| Compound | Case | Method | Remark | Result |
|---|---|---|---|---|
| gas-phase reaction AlEt3(CO) → AlEt3 + CO | - | ωB97M(2)//PBE0-D3(BJ) | this method missed its lab check | bond-breaking enthalpy at 298 K 30.2 kJ/mol |
| Cu_Ni substitutional defect in the first atomic layer of the Ni-terminated δ-Ni2Si(100) surface | c > a > b cell setting | BEEF-vdW on rescaled rev-vdW-DF2 geometries | the same calculation in rev-vdW-DF2 missed its lab check on pure metals; the clean slab may be magnetic | substitution energy ΔE_sub (Cu source: solid Cu, Ni sink: bulk ferromagnetic Ni) 0.16 eV |
| the aqueous cleavage of the Si-N bond of Si(NH2)(OH)2-NHSiH3 (a cluster model of silicon nitride) by H3PO4 | 3 further explicit waters, etchant at 1 mol/L, associative path | LC-ωPBE-D3(BJ)/SMD//B3LYP-D4 | this method missed its lab check; probably overstates the barrier, as another protonated group would leave first; ωB97M-V's Si-N barriers are far below those from measured etch rates | ΔG‡ at 25 °C (maximum rise in G from the reactants or any prior minimum) 26.3 kJ/mol; decadic logarithm of the Eyring–Polanyi rate per bond in s⁻¹ at 25 °C with etchant at 1 mol dm⁻³ 8.2 |
| the gas-phase reaction RuCl → Ru + Cl | - | PBE0-D3(BJ) | spin-orbit coupling is treated only roughly | reactant Ru-Cl distance to the leaving group 2.254 Å; total Mayer-Wiberg bond order to the leaving ligand 0.85; relaxed force constant of the bond that breaks 197 N/m; Bader fragment charge of the leaving ligand before dissociation -0.56 e; vertical electronic dissociation energy (unrelaxed fragments) 348 kJ/mol |